Calculated properties

At the r2SCAN meta-GGA level, CoBe4Al in F-43m shows a ρ_calc of 3.87 g cm⁻³, an energy relative to the most stable decomposition products of -139 meV per atom and a cohesive energy (E_coh) of 4.25 eV per atom.
At the r2SCAN meta-GGA level, AlBO3 in Pbcn shows a ρ_calc of 3.54 g cm⁻³, an energy relative to the most stable decomposition products of 59 meV per atom and a cohesive energy (E_coh) of 6.56 eV per atom.
At the r2SCAN meta-GGA level, B6C in R-3m shows a ρ_calc of 2.54 g cm⁻³, an energy relative to the most stable decomposition products of 114 meV per atom, a cohesive energy (E_coh) of 6.38 eV per atom and an electronic density of states at the Fermi level N(EF) of 0.11 per eV per atom.
At the r2SCAN meta-GGA level, BiGaSiO5 in C2/c (no spin) shows a ρ_calc of 6.89 g cm⁻³ and a cohesive energy (E_coh) of 5.18 eV per atom.
At the r²SCAN+U level, inverse spinel Co2MnO4 in Imma shows a ρ_calc of 5.56 g cm⁻³.
At the r2SCAN meta-GGA level, Ba2NiAs2 in C2/m shows a ρ_calc of 5.90 g cm⁻³, an energy relative to the most stable decomposition products of 116 meV per atom, a cohesive energy (E_coh) of 3.85 eV per atom and an electronic density of states at the Fermi level N(EF) of 0.47 per eV per atom.
At the r2SCAN meta-GGA level, Na3LiFe4O12 in R3 shows a ρ_calc of 3.87 g cm⁻³, an energy relative to the most stable decomposition products of 13 meV per atom and a cohesive energy (E_coh) of 4.38 eV per atom.
According to DFT (PBEsol), Ti3OsIr in C2/m has a ρ_calc of 11.97 g cm⁻³, an energy relative to the most stable decomposition products of 23 meV per atom and an electronic density of states at the Fermi level N(EF) of 0.79 per eV per atom.